With HSE06, we obtain for KHoS2 (space group P63/mmc) (remark: 4f levels left out) a calculated minimum vertical gap between the valence and conduction bands of 3.94 eV.